Calculated properties

Within transition-state theory on rev-vdW-DF2 with r2SCAN+rVV10's prefactor, a single Au adatom on TiN(111) with 1 ML of F occupying the sites of the next N layer (remark: the same calculation in r2SCAN+rVV10 missed its lab check on barriers; the adatom is metastable, as it's lower once it enters or rearranges the surface; an idealized termination) is found to have a rate per path of hopping in the easiest direction (25 °C) of 3.2e+08 s⁻¹, a rate per path of hopping in the easiest direction (100 °C) of 1.7e+09 s⁻¹, a rate per path of hopping in the easiest direction (250 °C) of 1.1e+10 s⁻¹ and a rate per path of hopping in the easiest direction (400 °C) of 3.2e+10 s⁻¹.
Within r2SCAN+rVV10, a gain peak (mostly the O-H stretch of weakly hydrogen-bonded OH bonded to Hf and Si) in the infrared difference spectrum (after less before, reacting groups only, field normal to the surface, 20 cm-1 line width) of the step O-H* + O-Hf(OH)3* → (O)2Hf(OH)2* + H2O (earlier: HfCl4 binds at O-H and loses Cl as HCl, then H2O replaces the grafted group's Cl with OH, releasing HCl (three times)) on a-SiO₂ (4.1 OH/nm²) (lateral cell size 1.5 nm²) (remark: such values missed their lab check in r2SCAN+rVV10; one small patch, and a learned potential made the glass; the product may have lower forms) is found to have a harmonic wavenumber of 3694 cm-1.
Within DFT-LDA, zinc blende AlN with Be on 12.5% of the cation sites and Ge on 12.5% of the cation sites (stress-free, one quasi-random Al36Be6Ge6N48 cell) (remark: not checked against measurements) is found to have a lattice constant a of 4.304 Å.
a van der Waals heterostructure of monolayer WSe₂ on polar monolayer Ga₂Se₃ (α-In₂Se₃ structure) (2×2 on √3×√3R30° cells, polar layer strained, change on switching the dipole from away from WSe₂ to toward it) was studied in rev-vdW-DF2 (remark: not checked against measurements), where its change in the electrostatic potential step (vacuum above minus below) equals 2.037 V.
Within PBEsol ΔSCF on r2SCAN geometries, substitutional Nb on the Hf site adjacent to substitutional Al on the Hf site in baddeleyite-type HfO₂ (charge 0, atom: O with 1 Al at 2.02 Å, 1 Nb at 2.05 Å and 1 Hf at 2.13 Å, 2.0 Å from the defect) (remark: such values missed their lab check) is found to have a core-level O 1s binding-energy shift (relative to the same site in the perfect crystal) of -0.04 eV and a core-level O 1s binding-energy shift (relative to the mean over O's sites in the perfect crystal) of -0.28 eV.
An oxygen divacancy in hafnon (HfSiO₄) (charge +2, atom: Hf with 6 O at 2.09 to 2.15 Å, 2.4 Å from the defect) was studied in PBEsol ΔSCF on r2SCAN geometries (remark: such values missed their lab check, which had only other elements; the frozen core may make Hf's shifts 10 to 20% too large), where its core-level Hf 4f binding-energy shift (relative to the perfect crystal) equals 0.71 eV.
Within r2SCAN with half a core hole, an O atom (of a hydroxyl; neighbours Ga at 1.88 Å (which has 4 O), Zn at 1.94 Å (4 O); H at 0.981 Å; 0.98 Å from the defect) at interstitial H (charge +1; as a hydroxyl; nearest metals Zn at 2.3 Å, Zn at 2.3 Å, Ga at 2.4 Å, Zn at 2.5 Å and Ga at 3.0 Å) in amorphous Ga-Zn oxide (Ga:Zn = 1:1) (1 eV broadening, energy scale calibrated to ZnO's measured peak) (remark: such values missed their lab check; a learned potential made the glass) is found to have an onset of the O K-edge absorption (where the cross-section reaches 0.25 Mb) of 534.11 eV, a centroid of the O K-edge absorption (over 528 to 548 eV) of 540.45 eV, a peak energy of the O K-edge absorption (1st of 2 peaks) of 539.7 eV and a peak energy of the O K-edge absorption (2nd of 2 peaks) of 546.4 eV.
The etch step Cl2(g) → Cl (on a further Ge) + Cl (on the site's neighbour Ge), with the surface's Ge-Ge and Ge-Ge parted, and Ge-H formed (the first reaction of Cl2 near the Ge-Ge back bond of (*Ge)3GeH) on Ge(111), with one H on each top Ge atom (1.25 nm² cell) was studied in transition-state theory on r2SCAN+rVV10 (remark: this method missed its lab check on barriers; a lower path may exist; another bond may react more easily), where its log10 of the rate of crossing the barrier in s⁻¹ (from the gas at 1 Torr, per free site, 25 °C) equals -1.3, its log10 of the rate of crossing the barrier in s⁻¹ (from the gas at 1 Torr, per free site, 250 °C) equals 0.3, its log10 of the rate of crossing the barrier in s⁻¹ (from the gas at 1 Torr, per free site, 600 °C) equals 1.4, its log10 of the rate constant of crossing the barrier in s⁻¹ (from the adsorbed state, 25 °C) equals 4.4, its log10 of the rate constant of crossing the barrier in s⁻¹ (from the adsorbed state, 250 °C) equals 7.8 and its log10 of the rate constant of crossing the barrier in s⁻¹ (from the adsorbed state, 600 °C) equals 9.6.